{"compound": "near-interface Hf_Si in the HfO2/Si(001) system", "system": "1.3 Å into the Si from interface 2, the lower (001) face of Si against HfO2, at a site bonded to 4 Si", "method": "r2SCAN", "remark": "one site in one model; one charge is only metastable; includes a wider rearrangement of the stack; its depth differs with its charge", "transition level above valence band of Si (+1/0) [eV]": -0.09}
{"compound": "Si vacancy near the interface of nitrided SiO2 on Si(110)", "system": "d = 8.4 Å into Si from interface 1, 4 bonded Si neighbours", "method": "r2SCAN", "remark": "one site in one model; the same calculation in HSE06 missed its lab check", "transition level above valence band of Si (0/-1) [eV]": 0.50, "transition level above valence band of Si (-1/-2) [eV]": 0.66}
{"compound": "V_N–F complex near the Si(001)/Si3N4 interface", "system": "in the amorphous Si3N4, 0.3 Å away from interface 1", "method": "HSE06", "remark": "one site in one model; the defect moves or rebonds away from this site; includes a wider rearrangement of the stack; this method missed its lab check", "transition level above valence band of Si (+2/+1) [eV]": 0.37}
{"compound": "V_O near an interface of HfO2/SiO2/Si(110)", "system": "a-SiO2 on the top Si(110) face, 1.2 Å into the SiO2 from interface 1, site coordination 2 Si", "method": "TASK", "remark": "one site in one model; one charge is only metastable; the defect moves or rebonds away from this site; not converged with the cell's size; the same calculation in HSE06 missed its lab check", "transition level above valence band of Si (+1/0) [eV]": -1.42}
{"compound": "V_O near an interface of ZrO2/SiO2/Si(001)", "system": "0.1 Å into the amorphous ZrO2 from interface 3, the second SiO2/ZrO2 interface, bonded to 1 silicon and 2 zirconium atoms", "method": "r2SCAN", "remark": "one site in one model; a metastable level in HSE06; a lower structure may be missing; the same calculation in HSE06 missed its lab check", "transition level above valence band of Si (+2/+1) [eV]": 0.75}
{"compound": "Si dangling bond (backed by two N and one O) with the Si replaced by P, near the Si2N2O/Si(001) interface", "system": "in the amorphous Si2N2O, 3.4 Å away from interface 2", "method": "HISS", "remark": "one site in one model; one charge is only metastable; the same calculation in HSE06 missed its lab check", "transition level above valence band of Si (+1/0) [eV]": -0.34, "transition level above valence band of Si (0/-1) [eV]": 2.79}
{"compound": "N_2O≡Si• dangling bond with added S, near the Si4O5N2/Si(001) interface", "system": "in the amorphous Si4O5N2, 4.1 Å away from interface 1", "method": "HSE06", "remark": "one site in one model; a lower structure may be missing; the passivant also bonds to other atoms; its rebonding leaves an atom further out short of a bond; this method missed its lab check", "transition level above valence band of Si (+1/-1) [eV]": 0.26}